First-principles data

LAK on r2SCAN geometries predicts that an O atom (bonded to 2 In and 2 Zn at 1.91 to 2.20 Å) in non-crystalline In–Ga–Zn oxide with [In]:[Ga]:[Zn] = 3:1:1 (sample 8, generated by quenching, no defect introduced) (remark: such values missed their lab check; a learned potential made the glass) has a ¹⁷O C_Q of 2.52 MHz.
LAK on r2SCAN geometries gives an O atom (bonded to 1 In and 2 Ga; 3.98 Å from the defect) at interstitial H (charge -1; as H on metal; nearest metals In at 1.8 Å, In at 3.0 Å, Ga at 3.1 Å, Ga at 3.2 Å and Ga at 3.2 Å) in non-crystalline In–Ga–Zn oxide with [In]:[Ga]:[Zn] = 1:4:1 (remark: such values missed their lab check; a learned potential made the glass; usually not the lowest form at this charge; includes a lasting rearrangement of the glass) a ¹⁷O C_Q of 6.28 MHz.
LAK on r2SCAN geometries gives an O atom (bonded to 3 Ga at 1.85 to 1.92 Å) in a-GaZnO (Ga:Zn = 1:1) (sample 6, generated by quenching, no defect introduced) (remark: such values missed their lab check; a learned potential made the glass) a ¹⁷O C_Q of 5.32 MHz.
DFT (r2SCAN) gives an O atom (bonded to 1 Ga and 3 Zn; 2.93 Å from the defect) at an O vacancy holding one H (charge +1; as H on metal; the missing O was bonded to 2 Ga and 1 Zn; nearest metals Ga at 2.1 Å, Zn at 2.3 Å, Ga at 2.4 Å, Ga at 3.0 Å and Zn at 3.2 Å) in a-GaZnO (Ga:Zn = 1:2) (remark: such values missed their lab check; a learned potential made the glass; includes a lasting rearrangement of the glass) a ¹⁷O C_Q of -3.01 MHz and an electric-field-gradient (EFG) asymmetry η of 0.82.
r2SCAN with semicore states gives an O atom (bonded to 3 Ga at 1.85 to 1.95 Å) in amorphous Ga-Zn oxide (Ga:Zn = 2:1) (defect-free, quenched sample 7) (remark: such values missed their lab check; a learned potential made the glass) a ¹⁷O C_Q of 5.37 MHz.
HSE06 on r2SCAN geometries gives an O atom (bonded to 3 Ga; 2.97 Å from the defect) at an O vacancy holding one H (charge -1; as H on metal; the missing O was bonded to 3 Ga; nearest metals Ga at 1.6 Å, Ga at 1.8 Å, Ga at 2.5 Å, Ga at 3.4 Å and Ga at 3.6 Å) in a-InGaO (In:Ga = 1:5) (remark: such values missed their lab check; a learned potential made the glass; metals trap two of the electrons, and in HSE06 such forms are almost never as stable as charge +1) a ¹⁷O C_Q of 5.18 MHz.
DFT (r2SCAN) gives an O atom (bonded to 1 In and 3 Zn; 3.07 Å from the defect) at an O vacancy with one H 2.9 Å away (charge -1; as H on metal; the missing O was bonded to 4 Zn; the metals nearest to the vacant site are Zn at 1.5 Å, Zn at 1.6 Å, Zn at 1.8 Å, Zn at 2.3 Å and Zn at 3.2 Å) in a-InZnO (In:Zn = 1:2) (remark: such values missed their lab check; a learned potential made the glass; it may ionize in a larger cell; metals trap two of the electrons, and in HSE06 such forms are almost never as stable as charge +1) a ¹⁷O C_Q of -3.14 MHz and an electric-field-gradient (EFG) asymmetry η of 0.26.
LAK on r2SCAN geometries predicts that an O atom (bonded to 2 Ga and 1 Zn; 2.23 Å from the defect) at interstitial H (charge +1; as a hydroxyl; nearest metals Ga at 2.4 Å, Zn at 2.7 Å, In at 2.7 Å, Ga at 2.8 Å and In at 3.2 Å) in amorphous In-Ga-Zn oxide (In:Ga:Zn = 3:2:1) (remark: such values missed their lab check; a learned potential made the glass) has a ¹⁷O C_Q of 5.50 MHz.